| compound | symmetry | case | method | result |
|---|---|---|---|---|
| Mg$_5$Sb$_4$Sr (10-12) surface | #164 | - | r2SCAN+rVV10 | surface energy per unit area 0.53 J m⁻² |
| Cu$_2$MgSnTe$_4$ | #121 | temperature: 600, carriers: electrons, doping: 19 | AMSET, without screening, in r2SCAN with spin-orbit coupling | AMSET thermopower at n = 10¹⁹ cm⁻³ and T = 600 K -251 μV K⁻¹ |
| As$_3$Ga$_4$N | #215 | - | r2SCAN | elastic shear modulus 52 GPa; elastic modulus (E) 130 GPa |
| BaBi2Nb2O9 | I4/mmm | - | a calculation of effective masses (r2SCAN on HSE06's structure, without spin-orbit coupling) | energy separation to the next conduction band at the CBM 0.05 eV; minimum splitting between the top two valence bands near the VBM 0.00 eV; effective hole mass m$_h$* along the direction of smallest mass 1.75 m_0; energy separation between the VBM and the opposite-spin valence band edge 0.00 eV; vertical energy spacing from the valence band edge to the next band below 0.01 eV |
| GeLa$_4$Te$_3$ | #65 | - | r2SCAN | elastic shear modulus 31 GPa; elastic modulus (E) 78 GPa |
| ScRhTe | F-43m | temperature: 600, bands: hse06, carriers: holes, doping: 19 | strained cells' levels (r2SCAN, without spin-orbit coupling) | hole deformation potential Ξ$_h$ 1.6 eV |
| Cr$_2$O$_3$ (01-12) surface | #167 | - | r2SCAN+U | surface energy per unit area 1.65 J m⁻² |
| AsNiO$_3$ (0001) surface | #162 | - | r2SCAN+U | surface energy per unit area 0.63 J m⁻² |